First-principles data

Q: What does GGA-PBEsol give for Hf2NH (P-3m1, #164)?
A: The shear modulus G is 144 GPa and the E-modulus is 352 GPa.

Task: estimate the r2SCAN+rVV10 result for Cs2AgSbTe4 (Fddd, #70).
Answer: shear modulus G 6 GPa and E-modulus 15 GPa

Q: What does r2SCAN meta-GGA give for MoOsB4 (P-6m2, #187)?
A: The shear modulus G is 243 GPa and the E-modulus is 582 GPa.

Task: estimate the r2SCAN+rVV10 result for Sr2AuTe (R-3m, #166).
Answer: shear modulus G 17 GPa and E-modulus 43 GPa

Q: What does r2SCAN meta-GGA give for CaSn3 (Pm-3m, #221)?
A: The shear modulus G is 26 GPa and the E-modulus is 67 GPa.

Task: estimate the r2SCAN meta-GGA result for Ba3Nb6Si4O26 (P31m, #157).
Answer: shear modulus G 68 GPa and E-modulus 163 GPa

Task: estimate the r2SCAN meta-GGA result for Mn3Ge (Cmcm, #63).
Answer: shear modulus G 48 GPa and E-modulus 119 GPa

Task: estimate the r2SCAN meta-GGA result for Hf3Zr4TiO16 (I-4m2, #119).
Answer: shear modulus G 55 GPa and E-modulus 154 GPa

Task: estimate the r2SCAN meta-GGA result for Bi6IrO12 (R-3, #148).
Answer: shear modulus G 26 GPa and E-modulus 71 GPa

Task: estimate the r2SCAN+rVV10 result for In3Se (R-3m, #166).
Answer: shear modulus G 20 GPa and E-modulus 51 GPa

Q: What does r2SCAN+rVV10 give for Zr2Nb4In (I4/mmm, #139)?
A: The shear modulus G is 21 GPa and the E-modulus is 60 GPa.

Q: What does r2SCAN meta-GGA give for LuBiTeO6 (P2_12_12_1, #19)?
A: The shear modulus G is 55.3 GPa and the E-modulus is 146 GPa.

Task: estimate the r2SCAN meta-GGA result for LiAgGa2S4 (Pmn21).
Answer: shear modulus G 22 GPa and E-modulus 58 GPa

Q: What does r2SCAN+rVV10 give for Ag2CoSnS4 (I-4, #82)?
A: The shear modulus G is 16 GPa and the E-modulus is 44 GPa.

Q: What does r2SCAN meta-GGA give for LaGaAlN3 (Cc)?
A: The shear modulus G is 67 GPa and the E-modulus is 176 GPa.

Q: What does r2SCAN+rVV10 give for SrGa2Ge2As2 (R-3m, #166)?
A: The shear modulus G is 46 GPa and the E-modulus is 112 GPa.